Computed values

With r²SCAN + spin-orbit coupling, we obtain for holes in the valence band of Zn2LiRbO3 (P42/mnm, No. 136) a (PF/τ)_max (300 K) of 12 ×10¹⁰ W/(m K² s), a (PF/τ)_max (600 K) of 21 ×10¹⁰ W/(m K² s) and a (PF/τ)_max (900 K) of 26 ×10¹⁰ W/(m K² s).

With r²SCAN + spin-orbit coupling, we obtain for holes in the valence band of CaSr2Te3 (P-3m1, No. 164) a (PF/τ)_max (900 K) of 23 ×10¹⁰ W/(m K² s).

Calculations on conduction-band electrons in trigonal GST-147 with HSE06 + spin-orbit coupling yield a (PF/τ)_max (300 K) of 12 ×10¹⁰ W/(m K² s).

With HSE06 + spin-orbit coupling, we obtain for holes in the valence band of strontium bromide (Pnma, No. 62) a (PF/τ)_max (600 K) of 20 ×10¹⁰ W/(m K² s) and a (PF/τ)_max (900 K) of 23 ×10¹⁰ W/(m K² s).